First-principles data

* B1 yttrium(III) nitride, As-for-N substitution (AsN), substituted fraction x = 1/27: DD-RSH-CAM theoretical widest band gap in the vicinity of the Fermi level 0.857 eV, theoretical E_gap (HOMO-LUMO) 0.857 eV; vs experimental value: undoped YN (Fm-3m): band gap 1.5 eV
* monoclinic Si6Ge5Sn in No. 6, B-for-Si substitution (BSi) (site 4 of 6), substituted fraction x = 1/24: DFT (LDA) theoretical widest band gap in the vicinity of the Fermi level 0.265 eV, theoretical E_gap (HOMO-LUMO) 0.000 eV